PET-OMat-S (machine-learned potential) run on GaCdInO4 in R3m, at 7.5 GPa (remark: without LO-TO splitting) finished: top optical phonon = 621 cm⁻¹
DFT-PBE run on Sc₂YN₃ in P3̄m1, No. 164, uniaxial strain ε = -1% along [0001] (remark: without LO-TO splitting) finished: top optical phonon = 607 cm⁻¹